Simulation summary

Co substituting for Ni at the Σ3 (112)[1-10] symmetric tilt grain boundary in CsCl-type NiAl, 4.98 solute atoms per nm² by r2SCAN + Landauer transport (remark: this method missed its lab check on pure metals' clean boundaries; the solute hardly binds there; the solute's site lies off the boundary plane; what a magnetic solute adds depends strongly on the functional; the functionals differ on the solute's moment; may not be converged) => specific resistance for spin-up electrons 0.591 fΩ m², spin-down channel area-specific resistance 2.13 fΩ m²
the Σ27 (552)[1-10] symmetric tilt grain boundary in CsCl-type RuAl by LDA + Landauer transport (remark: the same calculation in r2SCAN missed its lab check on pure metals' clean boundaries; its magnetic state is unsure) => specific resistance for spin-up electrons 2.51 fΩ m², spin-down channel area-specific resistance 2.51 fΩ m²
Co at the Σ11 (113) symmetric tilt boundary about [11̄0] in fcc Ir, substitutional solute on the Ir site, 2.72 atoms nm⁻² by LDA + Landauer transport (remark: the same calculation in r2SCAN missed its lab check on pure metals' clean boundaries; the functionals differ widely on the added resistance; what a magnetic solute adds depends strongly on the functional; may not be converged) => specific resistance for spin-up electrons 0.679 fΩ m², spin-down channel area-specific resistance 0.584 fΩ m²
Co at a (112̄2)[11̄00] STGB in hcp Ru, substitutional solute on the Ru site, 4.23 atoms nm⁻² by LDA + Landauer transport (remark: the same calculation in r2SCAN missed its lab check on pure metals' clean boundaries; the functionals differ widely on the added resistance; what a magnetic solute adds depends strongly on the functional; the functionals differ on the solute's moment; may not be converged; its magnetic state is unsure) => specific resistance for spin-up electrons 0.880 fΩ m², spin-down channel area-specific resistance 0.880 fΩ m²